Q: What does r2SCAN give for interstitial He in RhAl [Pm-3m] (another low site, He next to 1 Al, 1.05 Å from the nearest ideal Al site)?
A: The partial charge on helium from Bader analysis is -0.17 e and the Bader atomic volume of helium is 3.8 Å^3.

Q: What does r2SCAN+rVV10 give for one He atom in amorphous Na2Si2O5 (at one cell's lowest site, centred 2.31 Å from the nearest atom of the undisturbed glass, closest contact He to Na 2.35 Å, at rest) (remark: a learned potential made the glass)?
A: The atoms-in-molecules (AIM) charge on helium is -0.02 e, the maximum displacement d_max of any glass atom is 0.06 Å and the strain energy stored in the glass is 0.01 eV.